Calculated properties

GGA-PBE predicts that monoclinic ordered W0.5Mo0.5O3 [P2_1/c] (remark: doubtful: it includes the strain energy of another functional's geometry) has an energy relative to the Cmm2 (form 1) structure of 70.13 meV/atom.